crystal; space group; case; method; result
AlBN2; P3m1; +4.5% biaxial strain in the (0001) plane; HSE06@PBE; calculated smallest direct gap 5.642 eV
TaSiC2; R3m; -; DFT-r2SCAN; "density of states within about 0.2 eV of the Fermi level 0.368 states/eV per atom; mean Fermi velocity 3.724 10⁵ m/s"